Calculated properties

Cu<sub>3</sub>NiCoPt (Cm) by MACE-MPA-0 (machine-learned potential) → transverse sound velocity v<sub>t</sub> of the polycrystalline aggregate 2.325 km s⁻¹, elastic-constant Debye temperature T<sub>D</sub> 335.5 K
GaCuZnBeSe<sub>4</sub> (I-4) by PET-OMAD-S (machine-learned potential) → transverse sound velocity v<sub>t</sub> of the polycrystalline aggregate 2.501 km s⁻¹, elastic-constant Debye temperature T<sub>D</sub> 304.0 K
AuSbS2 (P-1) by DFT (PBEsol) → transverse sound velocity v<sub>t</sub> of the polycrystalline aggregate 1.234 km s⁻¹, elastic-constant Debye temperature T<sub>D</sub> 139.7 K
Pd<sub>3</sub>Ni<sub>2</sub>Fe<sub>3</sub> (Cmmm) by EAM (force field) → transverse sound velocity v<sub>t</sub> of the polycrystalline aggregate 2.152 km s⁻¹, elastic-constant Debye temperature T<sub>D</sub> 308.4 K
Ga<sub>3</sub>Cd<sub>2</sub>ZnV (C2/m) by DFT (PBEsol) → transverse sound velocity v<sub>t</sub> of the polycrystalline aggregate 2.632 km s⁻¹, elastic-constant Debye temperature T<sub>D</sub> 336.6 K
Co<sub>8</sub>FeY<sub>2</sub>Lu (R3m) by SevenNet-0 (machine-learned potential) → transverse sound velocity v<sub>t</sub> of the polycrystalline aggregate 1.946 km s⁻¹, elastic-constant Debye temperature T<sub>D</sub> 268.1 K
Pd4AgAu2 (C2/c) by PET-OMAD-S (machine-learned potential) → transverse sound velocity v<sub>t</sub> of the polycrystalline aggregate 1.779 km s⁻¹, elastic-constant Debye temperature T<sub>D</sub> 239.9 K
Ir<sub>9</sub>NbHf<sub>2</sub> (P-3m1) by SevenNet-0 (machine-learned potential) → transverse sound velocity v<sub>t</sub> of the polycrystalline aggregate 1.759 km s⁻¹, elastic-constant Debye temperature T<sub>D</sub> 238.1 K
SnFe<sub>2</sub>Sr<sub>3</sub>O<sub>9</sub> (P-3m1) by DFT (r2SCAN) → transverse sound velocity v<sub>t</sub> of the polycrystalline aggregate 4.053 km s⁻¹, elastic-constant Debye temperature T<sub>D</sub> 586.4 K
Al<sub>3</sub>GaSb<sub>2</sub>As<sub>2</sub> (Amm2) by PET-OMat-S (machine-learned potential) → transverse sound velocity v<sub>t</sub> of the polycrystalline aggregate 2.790 km s⁻¹, elastic-constant Debye temperature T<sub>D</sub> 308.3 K
Pt<sub>5</sub>PdW<sub>2</sub> (C222) by EAM (force field) → transverse sound velocity v<sub>t</sub> of the polycrystalline aggregate 1.314 km s⁻¹, elastic-constant Debye temperature T<sub>D</sub> 176.9 K
ScHf<sub>2</sub>La<sub>6</sub> (Immm) by PET-OMat-S (machine-learned potential) → transverse sound velocity v<sub>t</sub> of the polycrystalline aggregate 1.431 km s⁻¹, elastic-constant Debye temperature T<sub>D</sub> 150.5 K
Cd3ZnSTeSe2 (Amm2, no. 38) by Stillinger-Weber (force field) → transverse sound velocity v<sub>t</sub> of the polycrystalline aggregate 2.299 km s⁻¹, elastic-constant Debye temperature T<sub>D</sub> 254.4 K
Ru2RhCo3 (P3m1) by DFT (r2SCAN) → transverse sound velocity v<sub>t</sub> of the polycrystalline aggregate 3.238 km s⁻¹, elastic-constant Debye temperature T<sub>D</sub> 465.9 K
Al<sub>4</sub>SrBaS<sub>4</sub>Se<sub>4</sub> (C222) by DFT (r2SCAN) → transverse sound velocity v<sub>t</sub> of the polycrystalline aggregate 2.455 km s⁻¹, elastic-constant Debye temperature T<sub>D</sub> 272.1 K
KNaC2 (Pnma) by DFT (PBEsol) → transverse sound velocity v<sub>t</sub> of the polycrystalline aggregate 2.700 km s⁻¹, elastic-constant Debye temperature T<sub>D</sub> 337.1 K